Formula	System	Functional	Remark	log10 of the forward rate coefficient in s⁻¹ per surface site at 200 °C, for unit coverages of the reactants	log10 of the forward rate coefficient in s⁻¹ per surface site at 300 °C, for unit coverages of the reactants	log10 of the forward rate coefficient in s⁻¹ per surface site at 400 °C, for unit coverages of the reactants
acac* + H2O2* → Hacac* + OOH* on Ni(111)	Hacac: acetylacetone (enol), acac: acetylacetonate	harmonic transition-state theory on optB88-vdW//rev-vdW-DF2	the same calculation in rev-vdW-DF2 missed its lab check on barriers; only an estimate, as no saddle converged; a reactant or product has no intact minimum	8.5	9.0	9.3